Simulation summary

| crystal | symmetry | system | functional | remark | result |
|---|---|---|---|---|---|
| Al4 Au3 Ga1 La2 | C222, No. 21 | lutetium substitutional on lanthanum (Lu_La), 1 out of 6 | r2SCAN+SOC | - | density of states N(E) averaged over approximately EF ± 0.4 eV 0.401 states/eV per atom |
| Al4 La1 Nb2 | I4/mmm, No. 139 | - | r²SCAN | - | density of states N(E) averaged over approximately EF ± 0.4 eV 0.680 states/eV per atom |
| Ge13C | I-4m2 | - | BEEF-vdW | - | density of states N(E) averaged over approximately EF ± 0.4 eV 0.086 states/eV per atom |
| Al8 Sc1 V4 | I4/mmm, No. 139 | - | HSE06 | - | density of states N(E) averaged over approximately EF ± 0.4 eV 0.362 states/eV per atom |
| In2 Rh1 S4 | Imma, No. 74 | - | HISS | - | density of states N(E) averaged over approximately EF ± 0.4 eV 0.224 states/eV per atom |
| Ba3Cu2Si4 | C2/m | neutral Si-on-Cu antisite, 27-atom cell | PBEsol | - | density of states N(E) averaged over approximately EF ± 0.4 eV 0.534 states/eV per atom |
| Au3 Pd13 | Amm2, No. 38 | nickel substitutional on palladium (Ni_Pd) (site 1 of 7), 1 out of 26 | HISS | - | density of states N(E) averaged over approximately EF ± 0.4 eV 0.338 states/eV per atom; max. atomic spin moment ms 1.581 μ_B |
| ordered Hf2Se0.5S0.5 | P-6m2, No. 187 | zirconium substitutional on hafnium (Zr_Hf) (3-fold site), 1 out of 16 | HSE06 | - | density of states N(E) averaged over approximately EF ± 0.4 eV 0.378 states/eV per atom |
| Bi1 Ge1 Se2 Y4 | P2/m, No. 10 | tin substitutional on bismuth (Sn_Bi), 1 out of 4 | r²SCAN | - | density of states N(E) averaged over approximately EF ± 0.4 eV 0.237 states/eV per atom |
| Al8 Ir1 Rh2 | P1, No. 1 | neutral nitrogen in an interstitial position (N_i), 33 atoms/cell | PBEsol | - | density of states N(E) averaged over approximately EF ± 0.4 eV 0.301 states/eV per atom |
| W2MnB2 | P4/mbm | Fe substituting for Mn, 1 in 6 | r²SCAN | not the ground state | density of states N(E) averaged over approximately EF ± 0.4 eV 0.347 states/eV per atom; spin polarization near the Fermi level -9.18 %; total spin magnetic moment of the cell 14.47 μ_B; max. atomic spin moment ms 2.484 μ_B |
| ordered SrPd2In1.5Ga0.5 | P-4m2, No. 115 | calcium substitutional on strontium (Ca_Sr), 1 out of 8 | PBEsol | - | density of states N(E) averaged over approximately EF ± 0.4 eV 0.490 states/eV per atom |